compound	symmetry	method	remark	alloy formation enthalpy from the I4/mmm parent compounds Rb<sub>2</sub>NiO<sub>2</sub> and K<sub>2</sub>NiO<sub>2</sub> [meV/atom]
K3RbNi2O4	Amm2	HSE	doubtful: it includes the strain energy of another functional's geometry	6.330